Simulation summary

Task: estimate the hybrid DFT (HSE06) result for the Rh(Zn) defect in zincite (zinc oxide) (charge 0, spin 3/2, about C3v symmetry, nucleus: Zn with 4 O at 1.96 to 1.98 Å, 3.24 Å from the atom with the most spin, mean of 3 alike) (remark: the isotropic part lacks core polarization).
Answer: smallest-magnitude principal value of the ⁶⁷Zn hyperfine tensor -0.83 MHz, principal component of A(⁶⁷Zn) with the second-largest absolute value -0.94 MHz and ⁶⁷Zn A-tensor principal value (largest by magnitude) -1.27 MHz